Simulation summary

According to MS2, a nanosheet of hafnium nitride bromide (HfNBr) has an ionization energy of 6.36 eV.
At the GFN1-xTB (tight binding) level, Ga5AlAs6 [R3, #146] shows an elastic modulus C44 of 23.07 GPa, a ν (Hill average) of 0.271, a Vickers hardness (empirical model) of 4.432 GPa, a longitudinal sound velocity vl (polycrystalline) of 4.395 km s⁻¹, a polycrystalline shear wave velocity of 2.464 km s⁻¹ and an elastic-constant Debye temperature TD of 284.6 K.